DFT results

We ran PBEsol+DMFT on intermetallic CaLaPd$_{2}$Pb$_{2}$ (P-3m1) and found that its largest screened d-shell local moment in the paramagnetic phase is 0.021 μ_B, its maximum equal-time d-shell moment is 0.659 μ_B and its quasiparticle mass renormalization is 1.007. When CuMoSe$_{4}$ (copper molybdenum selenide) (P-1) is calculated with PBEsol+DMFT, the largest screened d-shell local moment in the paramagnetic phase is 0.230 μ_B, the maximum equal-time d-shell moment is 1.802 μ_B and the quasiparticle mass renormalization is 1.125. We ran PBEsol+DMFT on diniobium carbide (Nb$_{2}$C) (P-3m1) (under biaxial strain of -1% in the (11-20) plane) and found that its largest screened d-shell local moment in the paramagnetic phase is 0.000 μ_B, its maximum equal-time d-shell moment is 1.680 μ_B and its quasiparticle mass renormalization is 1.074. When FeTi$_{2}$Si$_{2}$ (iron titanium silicide) (Immm) (+4.5% [001]/[010] shear strain) is calculated with PBEsol+DMFT, the largest screened d-shell local moment in the paramagnetic phase is 0.347 μ_B, the maximum equal-time d-shell moment is 1.748 μ_B and the quasiparticle mass renormalization is 1.314. We ran PBEsol+DMFT on Ti6Y2N (P-3m1) and found that its largest screened d-shell local moment in the paramagnetic phase is 0.192 μ_B, its maximum equal-time d-shell moment is 1.639 μ_B and its quasiparticle mass renormalization is 1.234. We ran PBEsol+DMFT on YCo (Cmcm) and found that its largest screened d-shell local moment in the paramagnetic phase is 0.224 μ_B, its maximum equal-time d-shell moment is 1.445 μ_B and its quasiparticle mass renormalization is 1.396. When Co5Ni7 (Cmmm) is calculated with PBEsol+DMFT, the largest screened d-shell local moment in the paramagnetic phase is 1.195 μ_B, the maximum equal-time d-shell moment is 1.725 μ_B and the quasiparticle mass renormalization is 2.538. When intermetallic Fe$_{5}$PtNi$_{2}$ (I4/mmm) is calculated with PBEsol+DMFT, the largest screened d-shell local moment in the paramagnetic phase is 2.045 μ_B and the maximum equal-time d-shell moment is 2.501 μ_B. When HfTiNbSn (P4mm) (-1.6% biaxial strain in the (001) plane) is calculated with PBEsol+DMFT, the largest screened d-shell local moment in the paramagnetic phase is 0.119 μ_B, the maximum equal-time d-shell moment is 1.723 μ_B and the quasiparticle mass renormalization is 1.101. We ran PBEsol+DMFT on Ba$_{2}$TiRuO$_{6}$ (barium titanium ruthenium oxide) (P4/mmm) (ordered P4/mmm structure with 33% unlike-atom pairs) and found that its largest screened d-shell local moment in the paramagnetic phase is 0.938 μ_B, its maximum equal-time d-shell moment is 1.757 μ_B and its quasiparticle mass renormalization is 2.026. When Y3Co7Au2 (R-3m) is calculated with PBEsol+DMFT, the largest screened d-shell local moment in the paramagnetic phase is 0.645 μ_B, the maximum equal-time d-shell moment is 1.565 μ_B and the quasiparticle mass renormalization is 2.067. We ran PBEsol+DMFT on C$_{6}$Ge$_{3}$NbTa$_{2}$ (P3m1) and found that its largest screened d-shell local moment in the paramagnetic phase is 0.090 μ_B, its maximum equal-time d-shell moment is 1.606 μ_B and its quasiparticle mass renormalization is 1.025. We ran PBEsol+DMFT on CoTe$_{5}$ (cobalt telluride) (Cmmm) and found that its largest screened d-shell local moment in the paramagnetic phase is 0.356 μ_B, its maximum equal-time d-shell moment is 1.351 μ_B and its quasiparticle mass renormalization is 1.286. We ran PBEsol+DMFT on AlB$_{2}$Fe$_{2}$ MAB phase (+1.8% [100]/[001] shear strain) and found that its largest screened d-shell local moment in the paramagnetic phase is 0.674 μ_B, its maximum equal-time d-shell moment is 1.768 μ_B and its quasiparticle mass renormalization is 2.148. When GeRu$_{3}$Si$_{2}$Zr$_{3}$ (P-62m) (ordered P-62m structure with 50% unlike-atom pairs) is calculated with PBEsol+DMFT, the largest screened d-shell local moment in the paramagnetic phase is 0.101 μ_B, the maximum equal-time d-shell moment is 1.490 μ_B and the quasiparticle mass renormalization is 1.086. When intermetallic CoAu$_{5}$ (P4/mmm) (under biaxial strain of +1.5% in the (001) plane) is calculated with PBEsol+DMFT, the largest screened d-shell local moment in the paramagnetic phase is 1.763 μ_B and the maximum equal-time d-shell moment is 1.919 μ_B. We ran PBEsol+DMFT on Mn$_{3}$B$_{4}$ (manganese boride) (Immm) (at p = 4 GPa) and found that its largest screened d-shell local moment in the paramagnetic phase is 1.459 μ_B, its maximum equal-time d-shell moment is 2.328 μ_B and its quasiparticle mass renormalization is 3.774. We ran PBEsol+DMFT on Sr$_{3}$MnN$_{3}$ (strontium manganese nitride) (P6$_{3}$/m) (under biaxial strain of +0.5% in the (0001) plane) and found that its largest screened d-shell local moment in the paramagnetic phase is 1.739 μ_B, its maximum equal-time d-shell moment is 2.310 μ_B and its quasiparticle mass renormalization is 3.100. We ran PBEsol+DMFT on intermetallic Ti$_{2}$Cu$_{3}$ (Cmcm) (+1.5% [001]/[100] shear strain) and found that its largest screened d-shell local moment in the paramagnetic phase is 0.427 μ_B, its maximum equal-time d-shell moment is 1.715 μ_B and its quasiparticle mass renormalization is 1.396. When Nb2CS2 (R-3m) (-1.6% uniaxial strain along [11-20]) is calculated with PBEsol+DMFT, the largest screened d-shell local moment in the paramagnetic phase is 0.000 μ_B, the maximum equal-time d-shell moment is 1.659 μ_B and the quasiparticle mass renormalization is 1.045. We ran PBEsol+DMFT on Hg$_{5}$CrNi$_{2}$O$_{8}$ (mercury chromium nickel oxide) (P4/mmm) and found that its largest screened d-shell local moment in the paramagnetic phase is 2.916 μ_B and its maximum equal-time d-shell moment is 3.049 μ_B. We ran PBEsol+DMFT on intermetallic Nb$_{8}$Cr (I4/mmm) and found that its largest screened d-shell local moment in the paramagnetic phase is 0.616 μ_B, its maximum equal-time d-shell moment is 2.098 μ_B and its quasiparticle mass renormalization is 1.195. When intermetallic Hf$_{2}$Mn$_{3}$Fe (R-3m) is calculated with PBEsol+DMFT, the largest screened d-shell local moment in the paramagnetic phase is 0.833 μ_B, the maximum equal-time d-shell moment is 2.180 μ_B and the quasiparticle mass renormalization is 1.857. We ran PBEsol+DMFT on CrIrTe (chromium iridium telluride) (Cmcm) (at p = 4 GPa) and found that its largest screened d-shell local moment in the paramagnetic phase is 0.275 μ_B, its maximum equal-time d-shell moment is 2.061 μ_B and its quasiparticle mass renormalization is 1.295.